First-principles data

- BeTe (110)/CuGaSe₂ (110) junction: DFT-HSE06 band offset VBM(BeTe) − VBM(CuGaSe₂) 0.30 eV
- TiN on AlGaN2(0001): DFT-r2SCAN areal energy density of the interface 1.03 J m⁻²
- cubic ZrO₂ (110) (distorted by relaxation) deposited on WC (112̄0): r2SCAN+rVV10 (remark: this method missed its lab check) out-of-plane electronic dielectric constant of the film 5.32
- 2D heterostructure WSeTe/PtTeSe: r2SCAN+rVV10 with HSE06 band edges (remark: unreliable, as it has next to no gap) band offset CBM(WSeTe) − CBM(PtTeSe) 1.132 eV
- TiAl (101) on top of VB (101): r2SCAN+rVV10 work of separation 3.81 J m⁻², work of adhesion (lesser of the work of separation and twice the metal surface energy) 3.81 J m⁻², equilibrium wetting angle θ_eq 30 deg, metal–substrate distance 1.70 Å
- CaF₂ (111)/CaSb₂O₆ (112̄0) junction: r2SCAN+rVV10 with HSE06 band edges band offset VBM(CaF₂) − VBM(CaSb₂O₆) -1.97 eV, band offset CBM(CaF₂) − CBM(CaSb₂O₆) 2.72 eV
- Zr₂Si on O-terminated diamond (110): r2SCAN with HSE06 band edges (remark: this method failed its lab check) n-type SBH 3.25 eV, p-type SBH 2.04 eV
- ErS on ZnS (001): DFT-r2SCAN areal energy density of the interface -1.12 J m⁻²
- LaOF (100) deposited on NiAl (110): r2SCAN+rVV10 (remark: this method missed its lab check) out-of-plane electronic dielectric constant of the film 3.55
- TaSi₂ (101̄0)/AlP (110) interface: r2SCAN+rVV10 with HSE06 band edges (remark: this method failed a lab check: a barrier's change between two metals on one substrate) n-type SBH 0.88 eV, p-type SBH 1.39 eV
- OsB₂ on InGaAs₂ (110): r2SCAN with HSE06 band edges (remark: this method failed its lab check) n-type SBH -0.28 eV, p-type SBH 0.80 eV
- LaCu2 on c-BN(001): DFT-r2SCAN areal energy density of the interface 3.19 J m⁻²